Computed values

| compound | symmetry | case | method | remark | result |
|---|---|---|---|---|---|
| the aqueous equilibrium [Cu(H2O)6]³⁺ ⇌ [Cu(OH)(H2O)5]²⁺ + H⁺ | - | - | ωB97M-V/C-PCM//B3LYP-D4 with no outer waters and a literature proton hydration energy | the same calculation in ωB97M-V/SMD missed its lab check; a ligand is largely a radical, so the oxidation state is only formal | pKa value at 25 °C -27.8 |
| 3C-GaP | - | H at an interstitial site | r²SCAN | - | H–P nearest-neighbour bond length for charge +1 1.40 Å; H–Ga nearest-neighbour bond length for charge -1 1.70 Å |
| reaction CHCHCHCCHO* + O* → CHCHCHCCO* + OH* on the Cu(111) surface | - | - | rev-vdW-DF2 | not checked against measurements | ΔE of reaction with adsorbates at infinite separation -0.12 eV |
| one Ta atom on free-standing pristine hexagonal bilayer SiO2 | - | where it lands, in a periodic sheet of 84 atoms | r2SCAN+rVV10 | - | highest occupied molecular orbital (HOMO) energy with respect to the vacuum on the atom's side of the sheet -4.18 eV; energy of the lowest unoccupied state referenced to the atom-side vacuum level -2.88 eV |
| diamond cubic Si | Fd3̄m, No. 227 | substitutional Zn adjacent to substitutional Ge, charge -1, spin 1/2, about Cs symmetry, nucleus: Ge with 3 Si at 2.38 to 2.39 Å and 1 Zn at 2.55 Å, part of the defect and with the most spin | r2SCAN on HSE06 geometries | sensitive to the k-mesh | net spin within the atom's Voronoi cell 0.274 electrons |
| SnO₂:P (P42/mnm, 6.25% of the Sn sublattice, [P] = 1.7×10²¹ cm⁻³) | - | non-SOC calculation, ordered array of neutral impurities, host at its undoped r2SCAN lattice constants | LAK on r2SCAN geometries | the same calculation in HSE06 missed its lab check | electron optical effective mass 0.453 m_e; unscreened Drude plasma energy 2.29 eV |
| Al- and Ta-codoped o-Hf₀.₅Zr₀.₅O₂ (Pca2₁), Al at 3.12% and Ta at 3.12% of the cation sublattice | - | zero external stress, one Hf₁₅Zr₁₅AlTaO₆₄ SQS supercell, one domain, index 1 for the long axis and 3 for the polar axis, pointing along P relative to fluorite | r2SCAN+rVV10 | not checked against measurements | stiffness coefficient C11 366 GPa; stiffness coefficient C22 397 GPa; stiffness coefficient C33 391 GPa; stiffness coefficient C23 129 GPa; stiffness coefficient C13 106 GPa; stiffness coefficient C12 139 GPa |
| ligand-transfer intermediate in the gas-phase reaction TaF₅ + Al(CH₃)₂Cl → TaClF₄ + Al(CH₃)₂F | - | spin multiplicity 1, containing both the breaking and the forming bonds | ωB97M-V//ωB97X-D3(BJ) | not checked against measurements | ΔH_298 with respect to the isolated reactants -129.9 kJ mol⁻¹ |